First-principles data

amorphous InGaZnO4 generated with a cooling rate of 3 K/ps, 24 In atoms, defect-free, quenched sample 2
functional: HSE06 on r2SCAN geometries
remark: such values missed their lab check, which had only other elements; a learned potential made the glass
mean abs(C_Q) of In-115 over all sites: 225 MHz
average magnitude of C_Q(¹¹⁵In) for the 10 In atoms bonded to 5 O: 220 MHz
average magnitude of C_Q(¹¹⁵In) for the 11 In atoms bonded to 6 O: 208 MHz